First-principles data

Crystal; Space group; Case; Method; Remark; Result
Hg4S2SeTe; I-42m; -; RPA@r2SCAN; -; formation energy -0.18 eV per atom
In3Al2P3Sb2; Imm2; -1% uniaxial strain along [100]; GGA-PBEsol; -; volume 26.5 Å³ per atom
Ba4NiNbO8; Cmmm; -; HSE; -; theoretical band gap 1.69 eV
ZrPtAl; P-62m; uniaxial strain ε = -3% along [1-100]; GGA-PBEsol; doubtful: the average over energy may be far from the value at the Fermi level itself, and can even change the other way; density of states within about 0.2 eV of the Fermi level 0.684 states/eV per atom
La2Ni2O7; Fd-3m; -; LDA+U; -; theoretical smallest direct gap 0.322 eV
HfTi2S2Se4; P3m1; -; LAK; doubtful: it includes the strain energy of another functional's geometry; formation energy -1.38 eV per atom
MnAu5; Pmmn; -; PBEsol+DMFT; -; "largest lasting moment of a d shell in the paramagnet 3.910 μB; largest instantaneous moment of a d shell 3.990 μB"
Cs2MgCdP2; P-4m2; -; GGA-PBEsol; -; electron effective mass 0.27 electron masses
Pb2CdSnTe4; F222; -; r²SCAN; -; volume 32.5 Å³ per atom
Hf2MnFeIr2Al2; P-4m2; -; GGA-PBEsol; -; "lattice constant a 4.338 Å; lattice constant c 6.123 Å; density 13.06 g/cm³; mean distance to the nearest neighbour 2.651 Å"
K2SiAsP; Ima2; uniaxial strain ε = -1.6% along [001]; WC; -; theoretical band gap 1.07 eV
Sr2BiI; P4/mmm; -; WC; -; bulk modulus 32 GPa